r2SCAN meta-GGA predicts that Zr$_{2}$RhGe$_{2}$ in C2/m, no. 12 has an absorptive part of the interband relative permittivity at 3 eV of 14 and an absorptive part of the interband relative permittivity at 5 eV of 11. r2SCAN meta-GGA gives Rh$_{2}$AuSi in P4/mmm, no. 123 a mean Bader charge on rhodium atoms of -0.51 e, a mean Bader charge on gold atoms of -0.19 e and a mean Bader charge on silicon atoms of 1.21 e.